First-principles data

| Formula | Functional | Result |
|---|---|---|
| cyclo[C(CH3)N(CH3)SiN(CH3)] adsorbed on Co(0001) | rev-vdW-DF2 | d_min(C–Co), adsorbate C to surface Co 2.05 Å; d_min(N–Co), adsorbate N to surface Co 2.01 Å; d_min(Si–Co), adsorbate Si to surface Co 2.24 Å; d(C–C) in the adsorbate 1.51 Å; d_max(C-N) within the adsorbate 1.47 Å; N-Si bond length of the adsorbed species 1.87 Å |
| CH₃C(N)NCH(CH)CH₂ on Al/Co-terminated CoAl(110) | rev-vdW-DF2 | d_min(C–Co), adsorbate C to surface Co 1.96 Å; d_min(C–Al), adsorbate C to surface Al 2.05 Å; d_min(N–Al), adsorbate N to surface Al 1.89 Å; d_min(N–Co), adsorbate N to surface Co 1.89 Å; longest intra-adsorbate C-C bond length 1.60 Å; d_max(C-N) within the adsorbate 1.50 Å |